compound, space group, functional, formation energy [eV/atom]
HfZrH4, R-3m, r2SCAN, -0.58
hexagonal Ti2PBr, P-6m2, revTPSS, -0.91